Calculated properties

BaIrZn$_{3}$ intermetallic (P4/nmm, No. 129)
functional: r2SCAN
theoretical band gap: 0.0 eV

CrCoRu$_{2}$ intermetallic (P4/mmm, No. 123)
functional: r2SCAN
Cr atomic magnetic moment μ(Cr): -2.56 Bohr magnetons
Co atomic magnetic moment μ(Co): 1.57 Bohr magnetons
Ru atomic magnetic moment μ(Ru): 0.79 Bohr magnetons

YbGa intermetallic (Pm$\bar{3}$m, No. 221)
functional: r2SCAN
absorption cross section per particle volume (C$_{abs}$/V) for a small sphere immersed in water, 400 to 700 nm: 13 μm²/μm³
absorption cross section per particle volume (C$_{abs}$/V) for a small sphere immersed in water, 700 to 1350 nm: 6.3 μm²/μm³

CsYTe$_{3}$O$_{8}$ (R$\bar{3}$, No. 148)
functional: r2SCAN
hole eff. mass (ab plane): 3.4 mₑ
effective hole mass along the crystallographic c axis: 6.1 mₑ